{"compound": "NbBiSn₂O₆", "space_group": "#146", "method": "evGW@r2SCAN", "calculated direct band gap [eV]": 4.296}
{"compound": "AlInPAs", "space_group": "#156", "method": "GW (G0W0 from HSE06)", "calculated band gap [eV]": 1.87}
{"compound": "ZnHg5S2Te4", "space_group": "P3m1", "method": "Stillinger-Weber (force field)", "remark": "without LO-TO splitting", "highest-frequency Γ mode without LO–TO splitting [cm⁻¹]": 326}
{"compound": "In₅N₃As₂", "space_group": "#139", "system": "under an applied pressure of 3 GPa", "method": "PET-OMAD-S (machine-learned potential)", "volume [Å³/atom]": 17.0}